Calculated properties

Compound; Space group; System; Method; Remark; Result
Nb; Im3̄m; interstitial H atom, periodic simulation cell of 108 sites; DFT (r2SCAN); not checked against measurements; site preference energy (by which it's more stable than H off-centre on a vacant Nb site, with any replaced atom going to the bulk) 2.48 eV
wurtzite AlN; P6₃mc; complex formed by a Mg-for-Al substitution and a Ca-for-Al substitution, charge 0, spin 1, about Cs symmetry, nucleus: Ca with 4 N at 2.18 to 2.25 Å, part of the defect, 2.22 Å from the atom with the most spin; hybrid DFT (HSE06); "the ground state is unsure; the isotropic part lacks core polarization"; "principal ⁴³Ca hyperfine value (smallest in size) -16.1 MHz; principal ⁴³Ca hyperfine value (middle in size) -22.5 MHz; principal ⁴³Ca hyperfine value (largest in size) -29.8 MHz"
Be-substituted 3C-SiC (F-43m) at a doping level of 1.5×10²¹ atoms/cm³ (3.12% of C lattice positions); -; neutral impurities periodically arranged on sites of -42m symmetry, undoped crystal's r2SCAN cell dimensions, no spin-orbit interaction; DFT (r2SCAN); "not checked against measurements; another form is close in energy, and other methods may prefer it"; "magnetic moment per dopant 2 μB; magnetic moment on Be 0.42 μB; magnetic moment on Be's neighbors 0.39 μB"
o-HfO₂; Pca2₁; complex formed by a Si-for-Hf substitution and a C-for-O substitution, charge +1, at a 4-fold site of O, C1 symmetry, local vibrational mode: the highest of 4, an asymmetric O-C-Si stretch; HSE06 at r2SCAN's lattice; its lab check passed, but had no case like this; harmonic wavenumber 1024 cm-1
the aqueous cleavage of the Si-O bond of Si(OH)3-OAl(OH)2(H2O) (a cluster model of a silicate of Al) by water (helped by H3PO4); -; 3 further explicit waters, etchant at 1 mol/L, associative path; ωB97M-V/SMD//B3LYP-D4; "this method missed its lab check; the metal has fewer neighbors than in many solids, so may react far more easily than its film; the metal may hold too few waters; forms with a further bridge, which can be much lower, were left out"; "gas-phase electronic part of the Gibbs energy barrier at 25 °C 31.1 kJ/mol; continuum solvation part of the Gibbs energy barrier at 25 °C 63.1 kJ/mol; zero-point part of the Gibbs energy barrier at 25 °C -10.4 kJ/mol; thermal enthalpy part of the Gibbs energy barrier at 25 °C -2.2 kJ/mol; entropic (-TΔS) part of the Gibbs energy barrier at 25 °C 2.4 kJ/mol"
aqueous conversion of [Fe(NO3)2(H2O)3] (pentagonal bipyramidal, quintet, ligand bound by 4 O) to [Fe(NO3)2(H2O)4] (octahedral, quintet, ligand bound by 2 O); -; "balanced by liquid water; ligand, in any protonation state: nitrate"; r2SCAN-D4/SMD//B3LYP-D4 with no outer waters; not checked against measurements; standard Gibbs energy change at 25 °C 15.7 kJ/mol
Al(CH3CH(CH2)CH3)3 adsorbed on Al/Ni-terminated NiAl(110) precovered with 1.8 dmap per nm²; -; 1.64 nm² cell, dmap: 1-dimethylamino-2-propoxide; rev-vdW-DF2; "this method missed its lab check on clean surfaces; an adsorbed state may be short-lived; the clean surface was searched harder than the layer; it binds differently on the clean surface"; change in adsorption energy from the clean surface (positive if weaker) 0.57 eV
alpha-Al2O3; R-3c; La on Al's site next to interstitial H, charge +1; DFT (r2SCAN); such values missed their lab check; "initial-state O 1s binding-energy shift from the perfect crystal (one atom 1.0 Å from the defect's centre) 2.09 eV; initial-state O 1s binding-energy shift from the perfect crystal (one atom 2.0 Å from the defect's centre) 0.09 eV; initial-state O 1s binding-energy shift from the perfect crystal (one atom 2.3 Å from the defect's centre) 0.07 eV; initial-state O 1s binding-energy shift from the perfect crystal (one atom 2.4 Å from the defect's centre) 0.12 eV; initial-state O 1s binding-energy shift from the perfect crystal (one atom 2.7 Å from the defect's centre) 0.40 eV; initial-state O 1s binding-energy shift from the perfect crystal (one atom 2.8 Å from the defect's centre, the lower in value of 2 sorts there) 0.02 eV"
R3m InGaZnO₄ with 11.1% of the Ga atoms replaced by Mn (1.4×10²¹ cm⁻³); -; layered Ga/Zn ordering, periodically repeated neutral impurities, r2SCAN lattice of the pure host crystal, spin-orbit coupling not included; LAK on r2SCAN geometries; not checked against measurements; "magnetic moment per dopant 4 μB; magnetic moment on Mn 3.66 μB; magnetic moment on Mn's neighbors 0.10 μB"
zinc-blende AlAs; F-43m; Al on As's site, net spin 1 μB at charge -1 and 0 μB at charge -2; DD-r2SCAN; -; "transition level above valence band (-1/-2) 1.75 eV; transition level below conduction band (-1/-2) 0.60 eV"
hydroxylated bixbyite In₂O₃(111) substrate with 3.4 × 10¹⁴ bridging OH groups/cm²; -; "surface In atom (bonded to 5 O, and to O of the adsorbate; 1.4 Å below the adsorbate-free surface's top heavy atom; one of 2 alike) beside the adsorbed product of the step OH* + EtOH → OEt* + H2O, θ = 0.56 nm⁻²"; r2SCAN ΔSCF on r2SCAN+rVV10 geometries; the product may have lower forms; "core-level In 3d5/2 binding-energy shift (relative to the substrate's own line) 0.19 eV; initial-state part of the In 3d5/2 shift (relative to the substrate's own line) 0.11 eV; final-state (screening) part of the In 3d5/2 shift (relative to the substrate's own line) 0.08 eV"
cubic Y2O3; Ia-3; N on O's site next to Si on Y's site, charge -1, spin 1/2, on the Y site with 6 O at a mean 2.28 Å, about C1 symmetry, nucleus: Si with 3 O at 1.69 to 1.73 Å and 1 N at 1.74 Å, part of the defect, 3.77 Å from the atom with the most spin; hybrid DFT (HSE06); "this charge is never the stable one; the isotropic part lacks core polarization"; "isotropic ²⁹Si hyperfine coupling a -18.1 MHz; axial ²⁹Si hyperfine coupling b (A∥ = a + 2b) -0.82 MHz"
AlCl₃/CoAl(110) adsorption system (Al/Co-terminated, precovered with 17.6 Co atoms nm⁻²); -; surface cell area 0.91 nm²; rev-vdW-DF2; "this method missed its lab check on clean surfaces; an adsorbed state may be short-lived; it may split as it lands"; adsorption energy (negative if bound) -2.25 eV
Rh interstitial in a-MgSiO₃; -; q = +2, midgap Fermi level, mean over the most stable site in each supercell; r2SCAN+rVV10 on r2SCAN geometries; "not checked against measurements; a learned potential made the glass; the glass settled further in some cells"; "solution energy (against bulk Rh) 3.69 eV; solution energy (against a free Rh atom) -2.10 eV"
bare Ge(100), with buckled dimers (p(2×2)); -; "Si atom (in Cl3Si; bonded to 3 Cl, and to Ge of the surface; one of 2 alike) of the adsorbed product of the step Si2Cl6 → SiCl3* + SiCl3* (SiCl3 = trichlorosilyl), coverage 0.78 per nm²"; PBEsol ΔSCF on r2SCAN+rVV10 geometries; "not checked against measurements; the product may have lower forms"; core-level Si 2p3/2 binding-energy shift (relative to Si bonded to 3 Cl and Si in gaseous Si2Cl6) -2.28 eV
initially unpassivated copper (100) surface with sulfur adsorbed to an areal density of 1.0 atoms/nm²; -; reaction 1/2 S2(g) → S(surface), 1.01 nm² surface cell; RPBE//r2SCAN+rVV10; r2SCAN+rVV10 missed its lab check; mean reaction energy (from zero up to this coverage) -1.97 eV